Simulation summary

- ZnGaInO$_{4}$ (P2/m, monoclinic), Sn replacing Ga neighboring interstitial H (Sn$_{\mathrm{Ga}}$–H$_{\mathrm{i}}$), cation-ordered cell, M = 1 μB at charge +1, M = 0 μB at charge 0, metastable structure in charge state +1: HISS + one-dimensional multiphonon theory with HSE06 coupling (remark: one charge is never the lowest (negative U); the pair isn't bound at some charges; one vibration describes it poorly; other routes probably dominate; such values missed their lab check badly, and real capture can be far faster) direct multiphonon capture cross-section at 300 K (hole capture at charge 0) 3.9e-17 cm²
- native oxide of Co metal (wurtzite CoO(0001) model, 5.7 bridging OH groups per nm²), reaction O-H* + Hf(NMe2)4 → O-Hf(NMe2)3* + HNMe2 (Hf(NMe2)4 = tetrakis(dimethylamido)hafnium) at a full inhibitor layer of acetic acid (bound by AcOH + OH* → C2H3O2* + H2O; 5.7 per nm²), less one molecule per cell,, cell footprint 1.40 nm²: optB88-vdW//r2SCAN+rVV10 (remark: not checked against measurements; this method nearly closes the oxide's gap) transition-state energy (relative to the separated reactants) 0.30 eV, activation barrier (from the adsorbed state) 1.36 eV, reaction energy (from the separated reactants to the adsorbed products) -0.58 eV, reaction energy (from the separated reactants to the separated products) -0.74 eV
- the reaction Ru(acac)3* → Ru(CH3C(O)CC(CH3)O)(acac)2* + H* on Al-terminated RuAl(100), acac: acetylacetonate: harmonic transition-state theory on RPBE//rev-vdW-DF2 (remark: a much lower path may exist) log10 of the forward rate constant in s⁻¹ (200 °C) -18.7, log10 of the forward rate constant in s⁻¹ (300 °C) -13.5, log10 of the forward rate constant in s⁻¹ (400 °C) -9.9, log10 of the reaction probability per collision from the gas (300 °C) -27.9
- transition state in the aqueous oxidation of the Si-Si bond of Si(OH)3-SiH3 (a cluster model of silicon) by HOCl, 3 further explicit waters, etchant at 1 mol/L, one-step oxidation; at this point: 2 Si-O bonds form, Si-Si breaks, O-Cl breaks and 3 H transfers: B3LYP-D4/C-PCM Si-Si distance (bond to the leaving group) 2.364 Å, magnitude of the imaginary frequency 520 cm-1, Si-O distance (forming bond) 2.027 Å, angle between the forming bond and the bond to the leaving group 81 degrees
- H atom transfer from adsorbed SiHI$_{2}$ to the Si-terminated (112) surface of tetragonal WSi$_{2}$, leaving SiI$_{2}$*: harmonic transition-state theory on optB88-vdW//rev-vdW-DF2 (remark: the same calculation in rev-vdW-DF2 missed its lab check on barriers; no saddle, as the path falls straight to the products) log10 of the forward rate constant in s⁻¹ (200 °C) 8.1, log10 of the forward rate constant in s⁻¹ (300 °C) 8.8, log10 of the forward rate constant in s⁻¹ (400 °C) 9.3
- silver–bismuth neutral-atom pair in isolation, lowest state found, referenced to the free atoms: scalar-relativistic ωB97M-V (remark: not checked against measurements; lacks spin-orbit coupling, which matters here) interaction energy (1.2 Å apart) 142.7 eV, interaction energy (1.3 Å apart) 92.61 eV, interaction energy (1.4 Å apart) 60.09 eV, interaction energy (1.5 Å apart) 38.62 eV, interaction energy (1.6 Å apart) 24.64 eV, interaction energy (1.8 Å apart) 9.449 eV
- a 2-atom Ag cluster on hydroxylated α-Al2O3(0001), with 15.3 bridging OH per nm², lowest form found, unreacted with the surface: rev-vdW-DF2 (remark: the same calculation in r2SCAN+rVV10 missed its lab check) binding energy per atom against isolated adatoms (positive if bound) 0.86 eV, energy to detach one atom as an isolated adatom 1.71 eV, energy per atom relative to the bulk metal 1.44 eV, binding energy per atom against free atoms (positive if bound) 1.33 eV
- electron-attachment-induced fragmentation of vapor-phase OsF$_{6}$ into OsF$_{5}$⁻ and neutral F: B2GP-PLYP-D3(BJ)//ωB97X-D3(BJ) (remark: not checked against measurements) thermochemical threshold energy at 0 K -0.62 eV
- gas-phase reaction ZrCl3(SH) → ZrCl3 + SH: a collision-limit estimate on PBE0-D3(BJ) (remark: not checked against measurements) log10 of an upper bound on the high-pressure rate constant in s⁻¹ (200 °C) -22.6, log10 of an upper bound on the high-pressure rate constant in s⁻¹ (300 °C) -15.7, log10 of an upper bound on the high-pressure rate constant in s⁻¹ (400 °C) -10.9
- amorphous SiO$_{2}$ with a methylated surface, used as a model of SiOCH, having 2.8 Si-CH$_{3}$ and 1.4 OH per square nanometer, reaction benzotriazole → C6H4N3* + H* (by N-H scission, opening one of the surface's Si-O bonds), cell footprint 1.45 nm²: HSE06-D3(BJ)//r2SCAN+rVV10 (remark: not checked against measurements; one patch of a glass that a learned potential made; the slab may have a lower form) reaction energy (from the separated reactants to the adsorbed products) 0.73 eV
- W (110), bare, tricarbonyl(trimethylenemethane)ruthenium adsorbed on a full inhibitor layer of 3-hexyne (bound by hexyne → C6H9* + ½ H2; 3.4 per nm²), less one molecule per cell,, 1.48 nm² supercell, gas pressure 10 Pa: transition-state theory on rev-vdW-DF2//r2SCAN+rVV10 (remark: not checked against measurements; with estimated vibrations) log10 of the equilibrium fractional coverage by the intact molecule, ignoring reactions (250 °C) -6.7
- reaction Rh(CH2CHCH2)(CO)2(g) + 5/2 chd(g) → Rh(s) + 5/2 C6H6(g) + CH3CHCH2(g) + 2 CO(g) + 2 H2(g), chd: 1,3-cyclohexadiene: r2SCAN+rVV10//rev-vdW-DF2 (remark: this method missed its lab check, putting depositions too far uphill) electronic reaction energy 0.37 eV, reaction free energy with each gas at 1 bar (200 °C) -2.53 eV, reaction free energy with each gas at 1 bar (300 °C) -3.03 eV, reaction free energy with each gas at 1 bar (400 °C) -3.54 eV
- tetragonal (P42/nmc) ZrO2 with Y on 6.25% of the cation sites and compensating vacancies on 1.56% of the O sites, clamped to the polar phase's (001) plane at +2% biaxial strain, in its own lowest orientation, one quasi-random Zr30Y2O63 cell: HSE06 on r2SCAN+rVV10 geometries (remark: not checked against measurements; the tetragonal cell is distorted, and is tetragonal only on average) highest filled level relative to the polar Pca21 film's (aligned at the anions) -0.07 eV, lowest empty level relative to the polar Pca21 film's (aligned at the anions) 0.70 eV
- amorphous Si3N4 with 4.3 NH2 and 4.3 NH per nm², reaction N-H* + MoO2Cl2 → N-MoO2Cl* + HCl at a full inhibitor layer of 1,2-ethanedithiol (bound by ethanedithiol + NH2* → C2H5S2* + NH3; 3.4 per nm²), 1.16 nm² cell, gas at 10 Pa: transition-state theory on optB88-vdW//r2SCAN+rVV10 (remark: not checked against measurements; its edge-sharing tetrahedra may be unusually reactive; one patch of a glass that a learned potential made; the reference layer relaxed to a lower form; the slab has a lower form; with estimated vibrations) log10 of the net rate per site in s⁻¹, ignoring competing reactions (250 °C) -7.0, log10 of the net rate per site in s⁻¹, ignoring competing reactions (400 °C) -5.6, log10 of the net rate per site in s⁻¹, ignoring competing reactions (550 °C) -4.7
- AlSc (Pm$\bar{3}$m, cubic), interstitial Al (Al$_{\mathrm{i}}$), Al-Al split interstitial at an Al site, axis close to ⟨1-10⟩: RPBE + dilute-defect thermodynamics with r2SCAN vibrations (remark: not checked against measurements) log10 of the equilibrium concentration per lattice site at 400 °C (stoichiometric crystal) -18.7, log10 of the equilibrium concentration per lattice site at 400 °C (0.2 at.% excess Al) -17.3, log10 of the equilibrium concentration per lattice site at 400 °C (0.2 at.% excess Sc) -20.0
- gas-phase reaction SeMe(NHMe) → SeMe + NHMe: CCSD(T)//PBE0-D3(BJ) (remark: not checked against measurements) bond dissociation enthalpy at 298 K 220.7 kJ/mol
- Zn$_{5}$La (P6/mmm, hexagonal), r2SCAN-optimized geometry: HSE06 + Boltzmann transport with a constant mean free path (remark: not checked against measurements) transverse orbital magnetoresistance Δρ/ρ (averaged over three axes, with field times mean free path at 100 T nm) 1.8 %, transverse orbital magnetoresistance Δρ/ρ (averaged over three axes, with field times mean free path at 1000 T nm) 40 %, longitudinal orbital magnetoresistance Δρ/ρ (averaged over three axes, with field times mean free path at 100 T nm) 0.75 %, longitudinal orbital magnetoresistance Δρ/ρ (averaged over three axes, with field times mean free path at 1000 T nm) 15 %
- a-In-Ga-O (cation ratio In:Ga = 1:5), O atom (of those within 4 Å) whose 1s level changes most at an O vacancy (charge 0): r²SCAN (remark: such values missed their lab check; a learned potential made the glass; some sites include a lasting rearrangement of the glass) size of the quadrupole coupling C_Q of ¹⁷O (mean over 8 sites) 5.00 MHz, size of the quadrupole coupling C_Q of ¹⁷O (lowest of 8 sites) 3.07 MHz, size of the quadrupole coupling C_Q of ¹⁷O (highest of 8 sites) 6.51 MHz, scatter (1σ) of the size of the quadrupole coupling C_Q of ¹⁷O (over 8 sites) 1.00 MHz, size of the quadrupole coupling C_Q of ¹⁷O (mean over the 4 sites where it's bonded to 3 Ga) 5.27 MHz, size of the quadrupole coupling C_Q of ¹⁷O (mean over the 3 sites where it's bonded to 1 In and 2 Ga) 5.28 MHz
- first transition structure for H$_{3}$O⁺-assisted scission of the Zr-O bond of ZrF$_{3}$-OZr(OH)$_{3}$, a molecular model of ZrO$_{2}$, by HF in water, 3 further explicit waters, etchant at 1 mol/L, its parts already together, a path on which the metal first binds the new group; at this point: Zr-F forms: ωB97M-V/SMD//B3LYP-D4 Zr-O Wiberg bond order (bond to the leaving group) 0.47, intrinsic atomic orbital charge on the central Zr 1.92 e, intrinsic atomic orbital charge on the leaving O -0.78 e, Zr-F Wiberg bond order (forming bond) 0.08
- elementary step COH* → OH* + C* on CoSi$_{2}$(111) with Si termination: harmonic transition-state theory on optB88-vdW//rev-vdW-DF2 (remark: the same calculation in rev-vdW-DF2 missed its lab check on barriers; the surface itself rearranges; a lower minimum than the products' lies just after the saddle) log10 of the backward rate constant in s⁻¹ (300 °C, per site at unit coverages) 2.7
- Rh_3 on F-terminated Si(100)-(2×1), one F per dimer atom, lowest-energy configuration found, surface reaction allowed: r2SCAN+rVV10 (remark: this method missed its lab check; an atom lies within the surface; may include a change of the surface itself; it reacts with the surface, and a lower structure may well be missing) binding energy per atom against isolated adatoms (positive if bound) 0.40 eV
- amorphous In-Ga-Zn oxide (In:Ga:Zn = 1:1:2), O atom (bonded to 2 In and 1 Zn; 2.99 Å from the defect) at interstitial H (charge -1; as H on metal; nearest metals In at 1.8 Å, In at 2.0 Å, In at 2.9 Å, Zn at 3.0 Å and Zn at 3.0 Å): HSE06 on r2SCAN geometries (remark: such values missed their lab check; a learned potential made the glass; usually not the lowest form at this charge; includes a lasting rearrangement of the glass) quadrupole coupling C_Q of ¹⁷O 5.82 MHz
- In-Ga-Zn oxide (amorphous, 5:1:6 metal atomic ratio), Zn atom (bonded to 4 O; to 5 O without the defect; 3.86 Å from the defect) at interstitial H (charge -1; as H on metal; nearest metals Zn at 1.7 Å, Zn at 1.7 Å, Zn at 1.8 Å, In at 2.9 Å and Zn at 3.3 Å): r²SCAN (remark: not checked against measurements; a learned potential made the glass; usually not the lowest form at this charge; includes a lasting rearrangement of the glass; without the cell's charged background, about 0.2 eV higher per unit of positive charge; with the core hole its sign may differ) initial-state Zn 1s binding-energy shift (relative to its element's mean in the defect-free film) 0.13 eV, initial-state Zn 1s binding-energy shift (relative to the same atom without the defect) -0.09 eV
- an isolated pair of neutral Mo and Tc atoms, lowest electronic state found, head-on collision, by centre-of-mass energy: scalar-relativistic LDA (remark: not checked against measurements) distance of closest approach (at 1000 eV) 0.673 Å, distance of closest approach (at 3000 eV) 0.4776 Å